{"formula": "gaseous Se(NH2)2", "case": "name: diamidoselenium", "xc": "ωB97X-D3(BJ)", "Se-N distance (center to ligand) [Å]": 1.827, "N-Se-N angle [degrees]": 108}
{"formula": "gaseous Se(NH2)⁺", "case": "singlet, cation of: amidoselenium", "xc": "ωB97X-D3(BJ)", "Se-N distance [Å]": 1.696}
{"formula": "gaseous Se(NH2)", "case": "name: amidoselenium", "xc": "ωB97X-D3(BJ)", "Se-N distance [Å]": 1.775}
{"formula": "gaseous Se(NH2)2⁻", "case": "doublet, anion of: diamidoselenium", "xc": "ωB97X-D3(BJ)", "remark": "the ion is at best metastable", "Se-N distance (center to ligand) [Å]": 2.085, "N-Se-N angle [degrees]": 150}